Calculated properties

Al₃InS₆ (space group Cm) by WC (remark: doubtful: it includes the strain energy of another functional's geometry) -> energy of mixing from In2S3 and Al2S3 in the I41md structure -1.512 meV/atom